| crystal | symmetry | functional | result |
|---|---|---|---|
| monoclinic BaCa(BO₃)F (barium calcium fluoroborate) | No. 8 | r²SCAN shifted to the HSE06 gap | refractive index at 589 nm (at 13° from c) 1.66; refractive index at 589 nm (at 12° from a) 1.68; refractive index at 589 nm (along b) 1.68 |
| YScCr2O8 | F222 | r²SCAN+U shifted to the HSE06 gap | refractive index at 589 nm (along a) 2.96; refractive index at 589 nm (along b) 2.99; refractive index at 589 nm (along c) 3.03 |
| triclinic C₁₃H₁₁Br₂NO | No. 2 | r²SCAN+rVV10 shifted to the HSE06 gap | refractive index at 589 nm (at 10° from a) 1.65; refractive index at 589 nm (at 26° from b) 2.11; refractive index at 589 nm (nearly perpendicular to the ab plane) 2.63 |
| tetragonal Rb₂MgI₂Cl₂ | No. 139 | r²SCAN shifted to the HSE06 gap + SOC | refractive index at 589 nm (across c) 1.80; refractive index at 589 nm (along c) 1.85 |